DFT results

Within r2SCAN ΔSCF, an O atom (neighbours Zn at 1.92 Å (which has 4 O), Zn at 2.11 Å (5 O), In at 2.12 Å (6 O), In at 2.16 Å (6 O)) in amorphous InGaZnO4 of low density (5.24 g/cm³) (defect-free, quenched sample 2) (remark: not checked against measurements; a learned potential made the glass) is found to have an O 1s binding energy relative to the average for oxygen in the defect-free film of -0.43 eV.